First-principles data

DFT-HSE06 gives orthorhombic LaTiO3 (Pnma) a mean density of states in a window of roughly ±0.4 eV centred on E$_F$ of 0.325 states/eV per atom.
r2SCAN+SOC predicts that Pd$_{Au}$ in Hf$_3$Ir$_2$Au$_3$ (P$\bar{6}$2m) (1/9 substitution) (remark: doubtful) has a mean density of states in a window of roughly ±0.4 eV centred on E$_F$ of 0.456 states/eV per atom.
DFT (LDA) gives a neutral Na vacancy (site 2 of 2) in Na2MnSnSe4 (I-4) (32-atom cell, from the pure elements) (remark: doubtful: it includes the strain energy of another functional's geometry) a formation energy E$_f$ of 2.68 eV.
DFT-HSE06 gives Mn4ZnGaC2 (P-6m2) a calculated electronic band gap of 0.00 eV.
DFT-HSE06 gives Va$_{S}$[0] (site 1 of 2) in ordered Mg$_{0.2}$Cd$_{0.8}$S$_{0.6}$Te$_{0.4}$ (I$\bar{4}$m2) (30-atom supercell) a calculated largest eigenvalue gap in the neighborhood of the Fermi level of 1.846 eV and a calculated HOMO-LUMO gap of 1.846 eV.
OFR2 gives H$_{i}$[0] in Cr$_3$As (Pm$\bar{3}$n) (32 atoms per supercell, pure elements as reference) (remark: doubtful: it includes the strain energy of another functional's geometry) a formation energy E$_f$ of 0.84 eV.
DFT-r2SCAN gives MgBePbGeP$_4$ (I$\bar{4}$) an electron band mass of 0.34 m_0.
DFT-r2SCAN gives the (100) surface of BaSr2CaSb2O (I4mm) (7.4 Å film) a mean nearest-neighbor separation of 2.757 Å, a film thickness measured between the outermost atomic centers of 5.512 Å and a shortest interatomic distance d$_{min}$ of 2.254 Å.
DFT-PBEsol predicts that HfNi2Si2 (P4/nmm) has a lowest optical phonon frequency at Γ (imaginary shown as negative) of 87.02 1/cm.
DFT-PBEsol gives a neutral Co vacancy (5-fold site) in Y2CuCo3Ge4 (P-4m2) (30-atom cell) (remark: doubtful) a total magnetic moment per cell of 2.257 Bohr magnetons.
B3LYP predicts that vanadium on the Ti site in K$_2$TiO$_3$ (potassium metatitanate) (Cmcm) (1/6 substitution) has a calculated largest eigenvalue gap in the neighborhood of the Fermi level of 3.794 eV, a calculated HOMO-LUMO gap of 3.794 eV, a total magnetic moment per cell of 1 Bohr magnetons and a largest atomic spin magnetic moment of 0.776 Bohr magnetons.
MACE-MPA-0 (machine-learned potential) gives MnCo$_3$ (I4/mmm) a B$_0$ of 139 GPa.
DFT-r2SCAN gives the (010) surface plane of Ti$_4$TaMn (C2/m) (thickness t = 8.9 Å) an electron work function of 4.38 eV.
DFT-r2SCAN predicts that H$_{i}$[0] in ordered Rb$_{0.5}$K$_{0.5}$SnBi (P3m1) (24-atom supercell) has a calculated HOMO-LUMO gap of 0.000 eV.
DFT-r2SCAN predicts that the (110) surface plane of RuPtNi$_2$Al$_2$ (P4mm) (thickness t = 7.9 Å) has a mean density of states in a window of roughly ±0.2 eV centred on E$_F$ of 0.711 states/eV per atom.
DFT-HSE06 gives Va$_{Ge}$[0] (site 1 of 3) in ordered Sn$_{0.375}$Ge$_{0.625}$ (Pmm2) (32-atom supercell) a mean density of states in a window of roughly ±0.4 eV centred on E$_F$ of 0.202 states/eV per atom.
DFT (LDA) gives the (100) surface of HfZrSn2S8 (I-4m2) (4.2 Å film) an EA of 4.50 eV.
DFT-r2SCAN gives Va$_{W}$[0] (next to 4 S and 2 Se) in TaW$_3$S$_4$Se$_4$ (Imm2) (24-atom supercell) a mean density of states in a window of roughly ±0.4 eV centred on E$_F$ of 0.208 states/eV per atom.
DFT-r2SCAN gives Ga$_{Hg}$ in Cu$_2$HgSiSe$_2$Te$_2$ (Fmm2) (1/4 substitution) a lattice parameter a of 8.506 Å, a cell parameter along the b axis of 8.436 Å, a lattice constant c of 11.22 Å, an average distance from the dopant site to its 4 nearest neighbors of 2.710 Å and a volume change per atom of -0.495 %.
DFT-r2SCAN predicts that Va$_{I}$[0] (5-fold site) in Li$_2$SnI$_4$ (P$\bar{1}$) (35 atoms per supercell, pure elements as reference) (remark: doubtful: it includes the strain energy of another functional's geometry) has a formation energy E$_f$ of 2.20 eV.
DFT-HSE06 predicts that Va$_{Cu}$[0] in Ir$_2$CuAl$_4$ (R$\bar{3}$m) (49-atom supercell) has a mean density of states in a window of roughly ±0.4 eV centred on E$_F$ of 0.224 states/eV per atom.
DFT-HSE06 gives the (100) surface of KAg2VO4 (I-42m) (8.7 Å film) a mean nearest-neighbor separation of 1.983 Å, a film thickness measured between the outermost atomic centers of 7.652 Å and a shortest interatomic distance d$_{min}$ of 1.689 Å.
DFT-r2SCAN gives the (10$\bar{1}$0) surface plane of NiGaF$_6$ (R$\bar{3}$) (thickness t = 7.1 Å) a calculated electronic band gap of 0.57 eV.
DFT-HSE06 gives MgBe$_5$NiO$_8$ (Immm) an average volume per atom of 7.1 Å³ per atom.
PET-OMat-S (machine-learned potential) gives CoAu8 (I4/mmm) (remark: not the ground state) a B$_0$ of 133 GPa.
DFT-r2SCAN predicts that BaHfS$_3$ (barium hafnium sulfide) (R$\bar{3}$c) has a formation energy of -2.16 eV atom⁻¹.
DFT-r2SCAN predicts that Br$_{Te}$ in Pd$_2$Te$_3$ (R$\bar{3}$c) (1/18 substitution) (remark: doubtful: it relaxed to a cell whose proportions differ from the given one's by over 8%) has a mean density of states in a window of roughly ±0.4 eV centred on E$_F$ of 0.516 states/eV per atom.
DFT-PBEsol predicts that the (001) surface plane of Y$_2$Al (Pnma) (thickness t = 18.7 Å) has an electron work function of 3.41 eV.
DFT-r2SCAN gives W$_6$As$_{11}$Br (Cm) a lattice parameter a of 9.317 Å, a cell parameter along the b axis of 10.23 Å and a lattice constant c of 7.714 Å.
r2SCAN+D3(BJ) gives Va$_{S}$[0] (site 2 of 3) in ordered HfS$_{0.75}$SeTe$_{0.25}$ (Pm) (24-atom supercell) an average nearest-neighbor outward relaxation at the defect site of 0.084 Å and a max. displacement of host atoms of 0.113 Å.
r2SCAN+SOC predicts that Hf substituting for Ti (10-fold site) in Ti3Bi (C2/c) (1 in 24) has a mean density of states in a window of roughly ±0.4 eV centred on E$_F$ of 0.993 states/eV per atom.
DFT-r2SCAN predicts that BaPdSiGe2 (I4mm) has a mean density of states in a window of roughly ±0.4 eV centred on E$_F$ of 0.336 states/eV per atom.